a free-standing (010) film of 2 cation layers cut from antipolar orthorhombic (Pbca) Hf0.5Zr0.5O2, indexed on a 10.0 × 5.2 × 5.1 Å cell, Hf and Zr in alternate planes, bare by r²SCAN+rVV10 (remark: not checked against measurements; the film left that phase as it relaxed, and what it became depends on the search) → effective coordination number (ECoN) of cation layer 1 from the higher-vacuum-level surface 5.2, effective coordination number (ECoN) of cation layer 2 from the higher-vacuum-level surface 5.3